With r2SCAN, we obtain for an O atom (bonded to 3 Zn; to 1 In and 3 Zn without the defect; 1.61 Å from the defect) at interstitial H (charge +1; as a hydroxyl; nearest metals Zn at 2.2 Å, In at 2.5 Å, In at 2.7 Å, Zn at 2.8 Å and Zn at 2.9 Å) in amorphous In-Zn oxide (In:Zn = 1:2) (remark: such values missed their lab check; a learned potential made the glass) a ¹⁷O QCC (C_Q) of 2.64 MHz and an asymmetry parameter of the nuclear quadrupole interaction of 0.61.
With HSE06 on r2SCAN geometries, we obtain for an O atom (bonded to 1 Ga and 2 Zn; to 2 Ga and 1 Zn without the defect; 3.76 Å from the defect) at interstitial H (charge -1; as a hydroxyl; nearest metals Ga at 2.4 Å, Ga at 2.6 Å, Zn at 2.7 Å, Ga at 2.8 Å and Ga at 2.8 Å) in amorphous Ga-Zn mixed oxide with a molar Ga-to-Zn ratio of 1:1 (remark: such values missed their lab check; a learned potential made the glass; metals trap two of the electrons) a ¹⁷O QCC (C_Q) of 4.97 MHz.
With LAK on r2SCAN geometries, we obtain for an O atom (bonded to 1 In and 3 Zn; 3.04 Å from the defect) at an O vacancy (charge 0; the missing O was bonded to 2 In and 2 Zn; nearest metals In at 1.6 Å, In at 1.9 Å, Zn at 2.3 Å, Zn at 2.7 Å and Zn at 2.9 Å) in amorphous 5:1:6 indium-gallium-zinc oxide (remark: such values missed their lab check; a learned potential made the glass) a ¹⁷O QCC (C_Q) of 1.57 MHz.
With HSE06 on r2SCAN geometries, we obtain for an O atom (bonded to 1 In, 2 Ga and 1 Zn; 3.51 Å from the defect) at interstitial H (charge +1; as a hydroxyl; nearest metals Ga at 2.2 Å, Zn at 2.4 Å, Ga at 2.7 Å, In at 2.8 Å and In at 2.9 Å) in amorphous In-Ga-Zn oxide (In:Ga:Zn = 1:4:1) (remark: such values missed their lab check; a learned potential made the glass; the sign means little, as η is near 1) a ¹⁷O QCC (C_Q) of -1.62 MHz.
Calculations on an O atom (bonded to 1 Ga and 2 Zn at 1.79 to 1.96 Å) (the higher in coupling of 2 such) in amorphous Ga-Zn oxide (Ga:Zn = 1:2) (defect-free, quenched sample 6) with r2SCAN (remark: such values missed their lab check; a learned potential made the glass) yield a ¹⁷O QCC (C_Q) of 5.01 MHz and an asymmetry parameter of the nuclear quadrupole interaction of 0.81.
With LAK on r2SCAN geometries, we obtain for an O atom (bonded to 1 In, 1 Ga and 1 Zn; 3.73 Å from the defect) at an O vacancy holding one H (charge +1; as H on metal; the missing O was bonded to 1 Ga and 3 Zn; nearest metals Zn at 2.0 Å, Zn at 2.2 Å, Ga at 2.3 Å, Zn at 2.7 Å and Zn at 3.3 Å) in amorphous 2:1:2 indium-gallium-zinc oxide (remark: such values missed their lab check; a learned potential made the glass) a ¹⁷O QCC (C_Q) of 5.18 MHz.
Calculations on an O atom (bonded to 3 In and 1 Zn; 2.57 Å from the defect) at an O vacancy (charge 0; the missing O was bonded to 1 In, 1 Ga and 2 Zn; nearest metals Ga at 1.6 Å, In at 1.6 Å, Zn at 2.7 Å, Zn at 2.9 Å and Ga at 3.1 Å) in amorphous 1:1:2 indium-gallium-zinc oxide with HSE06 on r2SCAN geometries (remark: such values missed their lab check; a learned potential made the glass) yield a ¹⁷O QCC (C_Q) of -2.14 MHz.
Calculations on an O atom (bonded to 1 In and 2 Ga; 3.42 Å from the defect) at an O vacancy (charge +2; the missing O was bonded to 1 In and 2 Ga; nearest metals In at 2.0 Å, Ga at 2.3 Å, Ga at 2.5 Å, Ga at 3.5 Å and Ga at 3.7 Å) in amorphous In-Ga-Zn oxide (In:Ga:Zn = 2:3:1) with r2SCAN (remark: such values missed their lab check; a learned potential made the glass; includes a lasting rearrangement of the glass) yield a ¹⁷O QCC (C_Q) of 5.83 MHz and an asymmetry parameter of the nuclear quadrupole interaction of 0.22.
Calculations on an O atom (bonded to 3 In and 1 Zn; to 4 In without the defect; 3.66 Å from the defect) at interstitial H (charge +1; as a hydroxyl; nearest metals Zn at 2.6 Å, In at 2.6 Å, In at 2.7 Å, In at 2.7 Å and In at 2.8 Å) in amorphous 5:1:3 indium-gallium-zinc oxide with HSE06 on r2SCAN geometries (remark: such values missed their lab check; a learned potential made the glass; the sign means little, as η is near 1) yield a ¹⁷O QCC (C_Q) of 2.83 MHz.
With r2SCAN, we obtain for an O atom (bonded to 3 In and 1 Zn; to 4 In without the defect; 3.84 Å from the defect) at two interstitial H from a split H2 (charge 0; as one H on metal and a hydroxyl; the metals nearest to either H are Zn at 1.6 Å, Zn at 1.9 Å, Ga at 2.3 Å, Zn at 2.5 Å and In at 2.7 Å) in amorphous 3:1:2 indium-gallium-zinc oxide (remark: such values missed their lab check; a learned potential made the glass; includes a lasting rearrangement of the glass) a ¹⁷O QCC (C_Q) of 2.39 MHz and an asymmetry parameter of the nuclear quadrupole interaction of 0.09.
Calculations on an O atom (bonded to 3 Ga; 2.86 Å from the defect) at an O vacancy (charge 0; the missing O was bonded to 1 In and 2 Ga; nearest metals Ga at 1.5 Å, Ga at 1.7 Å, In at 2.2 Å, Ga at 3.5 Å and Ga at 3.6 Å) in amorphous In-Ga oxide (In:Ga = 1:5) with r2SCAN (remark: such values missed their lab check; a learned potential made the glass) yield a ¹⁷O QCC (C_Q) of 6.79 MHz and an asymmetry parameter of the nuclear quadrupole interaction of 0.32.
With HSE06 on r2SCAN geometries, we obtain for an O atom (bonded to 3 Ga; 2.63 Å from the defect) at interstitial H (charge -1; as a hydroxyl; nearest metals Ga at 2.4 Å, Ga at 2.4 Å, Ga at 2.5 Å, In at 2.6 Å and Ga at 3.1 Å) in amorphous In-Ga mixed oxide with a molar In-to-Ga ratio of 1:2 (remark: such values missed their lab check; a learned potential made the glass; metals trap two of the electrons, and in HSE06 such forms are almost never as stable as charge +1; includes a lasting rearrangement of the glass) a ¹⁷O QCC (C_Q) of 5.70 MHz.
With LAK on r2SCAN geometries, we obtain for an O atom (bonded to 2 Ga and 1 Zn; to 2 Ga and 2 Zn without the defect; 2.64 Å from the defect) at an O vacancy (charge +2; the missing O was bonded to 2 Ga and 2 Zn; nearest metals Ga at 2.2 Å, Ga at 2.4 Å, Zn at 2.5 Å, Zn at 2.8 Å and Ga at 3.4 Å) in amorphous Ga-Zn mixed oxide with a molar Ga-to-Zn ratio of 5:1 (remark: such values missed their lab check; a learned potential made the glass; the sign means little, as η is near 1) a ¹⁷O QCC (C_Q) of 3.85 MHz.
With r2SCAN, we obtain for an O atom (bonded to 2 In and 1 Ga; 3.25 Å from the defect) at interstitial H (charge +1; as a hydroxyl; nearest metals Ga at 2.5 Å, In at 2.6 Å, In at 2.9 Å, Ga at 3.1 Å and Ga at 3.2 Å) in amorphous In-Ga mixed oxide with a molar In-to-Ga ratio of 1:1 (remark: such values missed their lab check; a learned potential made the glass) a ¹⁷O QCC (C_Q) of 3.16 MHz and an asymmetry parameter of the nuclear quadrupole interaction of 0.48.
Calculations on an O atom (bonded to 1 In, 1 Ga and 2 Zn; 3.80 Å from the defect) at an O vacancy (charge +2; the missing O was bonded to 2 In and 1 Ga; nearest metals Ga at 2.3 Å, In at 2.5 Å, Zn at 2.6 Å, In at 2.9 Å and Zn at 3.2 Å) in amorphous InGaZnO4 quenched at 3 K/ps with LAK on r2SCAN geometries (remark: such values missed their lab check; a learned potential made the glass; includes a lasting rearrangement of the glass) yield a ¹⁷O QCC (C_Q) of -3.02 MHz.
With HSE06 on r2SCAN geometries, we obtain for an O atom (bonded to 1 In, 1 Ga and 2 Zn; 2.59 Å from the defect) at interstitial H (charge -1; as H on metal; nearest metals Ga at 1.6 Å, Zn at 2.6 Å, Ga at 2.8 Å, Zn at 2.9 Å and In at 3.0 Å) in amorphous 1:2:1 indium-gallium-zinc oxide (remark: such values missed their lab check; a learned potential made the glass; usually not the lowest form at this charge; includes a lasting rearrangement of the glass; the sign means little, as η is near 1) a ¹⁷O QCC (C_Q) of 2.69 MHz.
Calculations on an O atom (bonded to 2 In and 2 Zn; 3.54 Å from the defect) at an O vacancy (charge +2; the missing O was bonded to 1 In, 1 Ga and 1 Zn; nearest metals In at 2.3 Å, Zn at 2.7 Å, Zn at 2.7 Å, Ga at 3.2 Å and Ga at 3.4 Å) in amorphous In-Ga-Zn oxide (In:Ga:Zn = 4:2:3) with LAK on r2SCAN geometries (remark: such values missed their lab check; a learned potential made the glass; includes a lasting rearrangement of the glass) yield a ¹⁷O QCC (C_Q) of -3.29 MHz.
Calculations on an O atom (bonded to 2 In and 2 Ga; 2.72 Å from the defect) at an O vacancy holding one H (charge -1; as H on metal; the missing O was bonded to 2 In, 1 Ga and 1 Zn; nearest metals Zn at 1.8 Å, Ga at 2.0 Å, In at 2.2 Å, In at 2.6 Å and In at 3.3 Å) in amorphous 3:2:1 indium-gallium-zinc oxide with LAK on r2SCAN geometries (remark: such values missed their lab check; a learned potential made the glass; it may ionize in a larger cell; metals trap two of the electrons, and in HSE06 such forms are almost never as stable as charge +1; includes a lasting rearrangement of the glass) yield a ¹⁷O QCC (C_Q) of -2.85 MHz.
Calculations on an O atom (bonded to 2 In and 1 Ga at 1.81 to 2.20 Å) in amorphous In-Ga mixed oxide with a molar In-to-Ga ratio of 2:1 (defect-free quenched configuration #5) with r2SCAN (remark: such values missed their lab check; a learned potential made the glass) yield a ¹⁷O QCC (C_Q) of 5.48 MHz and an asymmetry parameter of the nuclear quadrupole interaction of 0.08.
With r2SCAN, we obtain for an O atom (bonded to 3 Ga; 2.83 Å from the defect) at an O vacancy holding one H (charge +1; as H on metal; the missing O was bonded to 3 Ga; nearest metals Ga at 1.8 Å, Ga at 2.2 Å, Ga at 2.3 Å, Ga at 3.1 Å and Ga at 3.6 Å) in amorphous Ga2O3 (remark: such values missed their lab check; a learned potential made the glass) a ¹⁷O QCC (C_Q) of 5.23 MHz and an asymmetry parameter of the nuclear quadrupole interaction of 0.65.
With LAK on r2SCAN geometries, we obtain for an O atom (bonded to 4 In; 2.75 Å from the defect) at an O vacancy holding one H (charge +1; as H on metal; the missing O was bonded to 3 In and 1 Zn; nearest metals Zn at 1.8 Å, In at 2.2 Å, In at 2.3 Å, In at 2.8 Å and In at 2.9 Å) in amorphous In-Zn oxide (In:Zn = 1:1) (remark: such values missed their lab check; a learned potential made the glass) a ¹⁷O QCC (C_Q) of -2.29 MHz.
Calculations on an O atom (bonded to 3 In and 1 Zn; 3.96 Å from the defect) at interstitial H (charge +1; as a hydroxyl; nearest metals Zn at 2.3 Å, Zn at 2.4 Å, In at 2.7 Å, Zn at 2.9 Å and Zn at 3.2 Å) in amorphous In-Zn mixed oxide with a molar In-to-Zn ratio of 1:3 with HSE06 on r2SCAN geometries (remark: such values missed their lab check; a learned potential made the glass; includes a lasting rearrangement of the glass) yield a ¹⁷O QCC (C_Q) of -2.61 MHz.
With r2SCAN, we obtain for an O atom (bonded to 4 In at 2.08 to 2.26 Å) in amorphous In-Zn oxide (In:Zn = 5:1) (defect-free, quenched sample 7) (remark: such values missed their lab check; a learned potential made the glass) a ¹⁷O QCC (C_Q) of -2.24 MHz and an asymmetry parameter of the nuclear quadrupole interaction of 0.09.
With LAK on r2SCAN geometries, we obtain for an O atom (neighbours Ga at 1.81 Å (which has 4 O), Zn at 1.87 Å (4 O), Zn at 1.91 Å (4 O); 3.98 Å from the defect) at an O vacancy holding one H (charge +1; as H on metal; the missing O was bonded to 4 Zn; nearest metals Zn at 1.6 Å, Zn at 2.0 Å, Zn at 2.1 Å, Zn at 2.9 Å and Zn at 3.5 Å) in amorphous Ga-Zn oxide (Ga:Zn = 1:5) (remark: such values missed their lab check; a learned potential made the glass) a ¹⁷O QCC (C_Q) of 3.60 MHz and an asymmetry parameter of the nuclear quadrupole interaction of 0.32.
With LAK on r2SCAN geometries, we obtain for an O atom (bonded to 1 In and 3 Zn; 3.19 Å from the defect) at an O vacancy holding one H (charge +1; as H on metal; the missing O was bonded to 1 In and 3 Zn; nearest metals Zn at 2.1 Å, Zn at 2.2 Å, Zn at 2.4 Å, In at 2.4 Å and Zn at 3.1 Å) in amorphous In-Zn mixed oxide with a molar In-to-Zn ratio of 1:5 (remark: such values missed their lab check; a learned potential made the glass; the sign means little, as η is near 1) a ¹⁷O QCC (C_Q) of 1.69 MHz.
Calculations on an O atom (bonded to 2 In, 1 Ga and 1 Zn; 3.47 Å from the defect) at an O vacancy with two H 3.6 and 3.9 Å away (charge +2; as one H on metal and a hydroxyl; the missing O was bonded to 1 In and 3 Zn; the metals nearest to the vacant site are Zn at 1.7 Å, Zn at 2.2 Å, Zn at 2.2 Å, In at 2.5 Å and Zn at 3.0 Å) in amorphous 2:1:3 indium-gallium-zinc oxide with r2SCAN (remark: such values missed their lab check; a learned potential made the glass) yield a ¹⁷O QCC (C_Q) of -2.71 MHz and an asymmetry parameter of the nuclear quadrupole interaction of 0.87.
Calculations on an O atom (bonded to 2 Ga and 1 Zn; 3.77 Å from the defect) at an O vacancy holding one H (charge -1; as H on metal; the missing O was bonded to 2 Ga and 1 Zn; nearest metals Ga at 1.6 Å, Zn at 1.8 Å, Ga at 3.1 Å, Zn at 3.4 Å and Ga at 3.5 Å) in amorphous Ga-Zn mixed oxide with a molar Ga-to-Zn ratio of 2:1 with r2SCAN (remark: such values missed their lab check; a learned potential made the glass; metals trap two of the electrons) yield a ¹⁷O QCC (C_Q) of 5.35 MHz and an asymmetry parameter of the nuclear quadrupole interaction of 0.60.
Calculations on an O atom (bonded to 2 In and 2 Zn; to 2 In and 1 Zn without the defect; 3.12 Å from the defect) at interstitial H (charge -1; as H on metal; nearest metals Zn at 1.6 Å, Zn at 2.2 Å, Zn at 2.7 Å, In at 2.8 Å and Zn at 3.0 Å) in amorphous In-Zn mixed oxide with a molar In-to-Zn ratio of 2:1 with r2SCAN (remark: such values missed their lab check; a learned potential made the glass; usually not the lowest form at this charge; includes a lasting rearrangement of the glass) yield a ¹⁷O QCC (C_Q) of 3.91 MHz and an asymmetry parameter of the nuclear quadrupole interaction of 0.45.
With r2SCAN, we obtain for an O atom (bonded to 4 In; 3.11 Å from the defect) at interstitial H (charge -1; as H on metal; nearest metals In at 1.8 Å, In at 2.6 Å, In at 2.9 Å, In at 3.0 Å and In at 3.1 Å) in amorphous 10:1:1 indium-gallium-zinc oxide (remark: such values missed their lab check; a learned potential made the glass; the structure isn't a minimum in HSE06; usually not the lowest form at this charge) a ¹⁷O QCC (C_Q) of -2.20 MHz and an asymmetry parameter of the nuclear quadrupole interaction of 0.57.